First-principles data

Crystal, Case, Functional, Calculated band-gap energy [eV], experimental value
CuAu-I-type Ga2AsSb, +2.4% biaxial strain in the (001) plane, LDA, 0.00, "unstrained GaAs0.5Sb0.5 (alloy, F-43m): band gap 0.81 eV"